Computed values

formula & case & theory & remark & quadrupole coupling C_Q of ¹⁷O [MHz] & field-gradient asymmetry η \\
\hline
amorphous InGaZnO4 (cooled at 3 K/ps) & O atom (bonded to 1 In, 1 Ga and 1 Zn; 3.84 Å from the defect) at an O vacancy holding two H (charge +2; as one H on metal and a hydroxyl; the missing O was bonded to 1 In, 1 Ga and 1 Zn; nearest metals In at 2.0 Å, Ga at 2.0 Å, Zn at 2.5 Å, Zn at 2.9 Å and Ga at 2.9 Å) & r2SCAN meta-GGA & such values missed their lab check; a learned potential made the glass & 4.01 & 0.10 \\